Compound & Space group & Case & Theory & Average volume per atom [Å³ per atom] \\
\hline
Ti$_{3}$Sn & Pm$\bar{3}$m & under biaxial strain of -2.4% in the (110) plane & r²SCAN+SOC & 17.3 \\
Hf$_{2}$Co$_{2}$Pt & P4/mbm & - & PET-OMat-S (machine-learned potential) & 15.5 \\